Relaxed structures from a DFT study of the reaction Si2Cl6* → SiCl2SiCl3* + Cl* on Si-terminated tetragonal MoSi2(112) precovered with 6.5 Cl per nm²

They can include metastable forms and reference structures, such as a clean host or a free molecule. Learned potentials proposed many of the starting structures, and made any amorphous part.

A slab (Cl8Mo24Si60), relaxed in rev-vdW-DF2 with the first 48 atoms held:
92
Lattice="12.8556 0 0 -3.222 9.6417 0 0 0 30" pbc="T T F"
Si 3.178 3.18 6
Si 9.606 3.18 6
Si -0.039 6.394 6
Si 6.389 6.394 6
Si 3.172 9.608 6
Si 9.6 9.608 6
Si 5.609 2.397 6.673
Si 12.036 2.397 6.673
Si 2.392 5.611 6.673
Si 8.82 5.611 6.673
Si -0.825 8.825 6.673
Si 5.603 8.825 6.673
Mo 1.581 1.583 7.321
Mo 8.009 1.583 7.321
Mo 4.793 4.797 7.321
Mo 11.22 4.797 7.321
Mo 1.576 8.011 7.321
Mo 8.004 8.011 7.321
Si 3.982 0.769 7.968
Si 10.41 0.769 7.968
Si 0.765 3.983 7.968
Si 7.193 3.983 7.968
Si 3.977 7.197 7.968
Si 10.404 7.197 7.968
Si 3.196 3.199 8.641
Si 9.624 3.199 8.641
Si -0.02 6.413 8.641
Si 6.407 6.413 8.641
Si 3.191 9.627 8.641
Si 9.619 9.627 8.641
Mo 5.597 2.385 9.289
Mo 12.024 2.385 9.289
Mo 2.38 5.599 9.289
Mo 8.808 5.599 9.289
Mo -0.836 8.813 9.289
Mo 5.591 8.813 9.289
Si 1.57 1.571 9.937
Si 7.997 1.571 9.937
Si 4.781 4.785 9.937
Si 11.209 4.785 9.937
Si 1.564 7.999 9.937
Si 7.992 7.999 9.937
Si 4 0.787 10.609
Si 10.428 0.787 10.609
Si 0.784 4.001 10.609
Si 7.212 4.001 10.609
Si 3.995 7.215 10.609
Si 10.423 7.215 10.609
Mo 9.601 3.197 11.233
Mo 3.191 3.197 11.252
Mo -0.025 6.396 11.257
Mo 6.395 6.394 11.272
Mo 3.196 9.62 11.256
Mo 9.612 9.612 11.28
Si 2.404 5.605 11.846
Si 5.614 2.401 11.856
Si 8.749 5.668 11.881
Si -0.825 8.826 11.86
Si 5.627 8.817 11.866
Si 12.003 2.368 12.027
Si -1.473 4.73 12.55
Si 8.022 1.616 12.582
Si 1.609 1.618 12.677
Si 4.806 4.77 12.696
Si 1.585 8.013 12.718
Si 8.038 8.013 12.822
Mo 4.017 0.776 13.106
Mo 3.986 7.229 13.144
Mo 10.374 0.802 13.203
Mo 7.218 3.946 13.235
Mo 0.874 4.042 13.201
Mo -2.373 7.234 13.191
Si 3.266 3.12 13.826
Si 0.037 6.385 13.808
Si 6.317 6.652 13.842
Si -3.042 9.56 13.805
Si 3.185 9.601 13.82
Si 9.561 4.877 13.976
Si 2.607 5.564 14.312
Si 5.673 2.266 14.472
Si 9.208 2.639 14.509
Si -0.462 8.687 14.462
Si 5.537 8.972 14.536
Si 11.753 1.321 15.155
Cl 6.695 5.235 15.445
Cl -0.039 3.211 15.474
Cl 9.851 6.374 15.584
Cl 5.471 2.245 16.557
Cl 8.938 2.635 16.595
Cl -0.555 8.723 16.551
Cl 5.401 8.676 16.605
Cl 11.804 0.611 17.087
